First-principles data

r²SCAN+D3(BJ) predicts that Br3Si in R-3 has an elastic constant C33 of 18.27 GPa, an elastic constant C44 of 2.63 GPa and a Poisson's ratio (Voigt–Reuss–Hill average) of 0.247.

DFT (LDA) predicts that InNiY in P-62m has a DOS near E_F (about ±0.2 eV) of 0.807 states/eV per atom.

DFT (r2SCAN) predicts that Ge5Pb2Sn in Pmm2 has a mass density of 6.490 g cm⁻³, an average nearest-neighbour interatomic distance of 2.576 Å, a lattice constant a of 4.262 Å, a b of 8.677 Å, a lattice parameter c of 6.200 Å and an avg. NN distance at the Pb site (4 neighbors) of 2.767 Å.

GW (G0W0@HSE06) gives Bi6O8Se in R-3 an optical absorption threshold at 10 per micron of 3.627 eV, a spectral reflectance at 589 nm of 19.20 %, a 589 nm refractive index of 2.560, an extinction coefficient k at 589 nm of 0.000, a 193 nm refractive index of 2.106 and an extinction coefficient k at 193 nm of 1.569.

hybrid DFT (HSE06) gives B7N3P3As in Imm2 (at 12 GPa) a calculated band-gap energy of 1.00 eV.

MS0 predicts that GdSn3 in P4/mmm (uniaxial strain ∥ [110]: -1.5%, transverse dimensions constant) has a net magnetization of 0.00 μ_B/atom.

MS-PBEl predicts that Ag3Au2Y3 in P-62m (under uniaxial strain of +1% in the [11-20] direction) has a DOS near E_F (about ±0.2 eV) of 0.548 states/eV per atom.

hybrid DFT (HSE06) predicts that SrTe6Zn5 in C2/m has a calculated smallest direct gap of 1.221 eV.